Formula  Space group  Method  Plasma frequency [eV]  Rms Fermi velocity [×10⁵ m/s]  Resistivity times mean free path [×10⁻¹⁶ Ω m²]  Lowest plasma frequency [eV]  Highest plasma frequency [eV]  Resistivity times mean free path along best axis [×10⁻¹⁶ Ω m²]
monoclinic Sc2Ru3Ga5  #15  r2SCAN  2.23  2.60  27.6  2.12  2.45  23.2
tetragonal YPd6Sn  #123  r2SCAN  3.74  6.57  24.2  3.69  3.85  22.4
orthorhombic Ca3Ir2Ga3  #62  r2SCAN  1.84  2.48  39.1  1.21  2.12  30.2
tetragonal SrAu4Al2  #139  r2SCAN  5.47  8.44  14.6  4.90  5.73  13.0
tetragonal Bi3InTe4  #139  r2SCAN+rVV10  6.21  9.63  13.6  5.43  6.57  12.5
Ag6Se2F  C2/m  r2SCAN  2.30  4.84  47.4  1.63  2.77  32.8
tetragonal Fr2CrI4  #139  r2SCAN+U+rVV10  1.56  6.23  128  0.25  1.91  86.4
Ti3AuGa2  P4/mmm  r2SCAN  3.64  3.44  13.5  2.80  4.00  11.4
CaPd2P2  P4/mmm  r2SCAN  4.68  6.67  16.5  4.43  5.13  13.7
tetragonal TiVMo6  #123  r2SCAN  6.92  7.24  7.96  6.75  7.23  7.46
tetragonal PdPt9Ga2  #123  r2SCAN  4.08  3.26  10.4  3.57  4.31  9.53
Zr3AlC2 MAX phase  #194  r2SCAN  3.45  5.37  22.9  1.72  4.04  16.9